DFT results

Crystal & Theory & Result \\
\hline
C-terminated WC(0001)–NiAl(110) interface & r2SCAN+rVV10 & interfacial work of separation 5.05 J m⁻²; work of adhesion W$_{ad}$ (at most 2γ_metal) 4.00 J m⁻²; equilibrium wetting angle θ$_{eq}$ 0 °; equilibrium interface separation d$_{eq}$ 1.39 angstrom \\
Si$_{0.34375}$Ge$_{0.65625}$/Si$_{0.03125}$Ge$_{0.96875}$ heterostructure, strained to Si$_{0.625}$Ge$_{0.375}$ (110) & HSE06 + spin-orbit coupling & conduction band lineup (Si$_{0.03125}$Ge$_{0.96875}$ measured from Si$_{0.34375}$Ge$_{0.65625}$) 0.0664 eV; valence band lineup (Si$_{0.34375}$Ge$_{0.65625}$ measured from Si$_{0.03125}$Ge$_{0.96875}$) -0.331 eV; computed E$_g$(Si$_{0.34375}$Ge$_{0.65625}$) 0.811 eV; computed E$_g$(Si$_{0.03125}$Ge$_{0.96875}$) 0.546 eV \\